With r²SCAN, we obtain for ordered Mg₀.₅Zn₀.₅Cu₃ (space group P4/mmm) (+0.8% (110) biaxial strain) a strain normal to the (110) plane of -0.652 %.
Calculations on MgZnO2 (space group P-4m2) (-1.6% biaxial strain in the (110) plane) with GGA-PBE yield a strain normal to the (110) plane of 2.182 %.
With GGA-PBEsol, we obtain for TaAs (tantalum arsenide) (space group I4₁md) (-1.5% (110) biaxial strain) a strain normal to the (110) plane of 0.659 %.
Calculations on PtAu (space group P4/mmm) (+1% biaxial strain in the (110) plane) with GGA-PBEsol yield a strain normal to the (110) plane of -1.609 %.
With GGA-PBEsol, we obtain for MnFePtNi₉ (space group P4mm) (-1.6% (110) biaxial strain) a strain normal to the (110) plane of 1.194 %.
Calculations on Pt₆AgIn (space group P4/mmm) (+2% (110) biaxial strain) with r²SCAN yield a strain normal to the (110) plane of -1.978 %.
Calculations on Ni₂CuZn₃ (space group P4/mmm) (+1% (110) biaxial strain) with GGA-PBEsol yield a strain normal to the (110) plane of -1.075 %.
Calculations on Mn₆RuPtN₂ (space group P4/mmm) (-2% (110) biaxial strain) with GGA-PBE (remark: doubtful) yield a strain normal to the (110) plane of 1.800 %.
With GGA-PBEsol, we obtain for Ti₅C₂N₃ (space group I4/mmm) (-1% (110) biaxial strain) a strain normal to the (110) plane of 0.413 %.
Calculations on Pb2ZrTiO6 (space group P4mm) (+1.2% biaxial strain in the (110) plane) with GGA-PBEsol yield a strain normal to the (110) plane of -0.844 %.
With GGA-PBEsol, we obtain for Ba₂TiTaO₆ (space group P4/mmm) (-1% (110) biaxial strain) a strain normal to the (110) plane of 0.659 %.
Calculations on ordered Sc₀.₅Al₀.₅N (space group P4/mmm) (+1% (110) biaxial strain) with GGA-PBE yield a strain normal to the (110) plane of -0.638 %.
Calculations on TaNb₂W₄Al (space group P4/mmm) (+2.4% (110) biaxial strain) with r²SCAN yield a strain normal to the (110) plane of -2.611 %.
Calculations on Ba2TiSnO6 (space group P4/mmm) (-1.5% biaxial strain in the (110) plane) with GGA-PBEsol yield a strain normal to the (110) plane of 0.939 %.
With GGA-PBEsol, we obtain for LaRu₂Ge₂ (space group I4/mmm) (+1% (110) biaxial strain) a strain normal to the (110) plane of -0.598 %.
Calculations on Ba₂InTaO₆ (barium indium tantalate) (space group P4/mmm) (-1% (110) biaxial strain) with GGA-PBEsol yield a strain normal to the (110) plane of 0.693 %.
Calculations on ordered GaAs₀.₂Sb₀.₈ (space group I4̄m2) (+1% (110) biaxial strain) with GGA-PBE yield a strain normal to the (110) plane of -0.859 %.
With GGA-PBE, we obtain for Cu₆PtGa (space group P4/mmm) (-2% (110) biaxial strain) a strain normal to the (110) plane of 2.255 %.
Calculations on Y3Si6N11 (space group P4bm) (-2.25% biaxial strain in the (110) plane) with GGA-PBEsol yield a strain normal to the (110) plane of 0.776 %.
With r²SCAN, we obtain for In3GaTe4 (space group I422) (-1.5% biaxial strain in the (110) plane) a strain normal to the (110) plane of 0.895 %.
Calculations on TiRh (space group P4/mmm) (-2% biaxial strain in the (110) plane) with GGA-PBE yield a strain normal to the (110) plane of 2.560 %.
With GGA-PBE, we obtain for K2NiF4-type strontium orthotitanate (+1% (110) biaxial strain) a strain normal to the (110) plane of -0.633 %.
With GGA-PBE, we obtain for MgIn (space group P4/mmm) (+2% biaxial strain in the (110) plane) a strain normal to the (110) plane of -1.107 %.
With r²SCAN, we obtain for Sr₃HfTi₂O₉ (space group P4/mmm) (-0.8% (110) biaxial strain) a strain normal to the (110) plane of 0.519 %.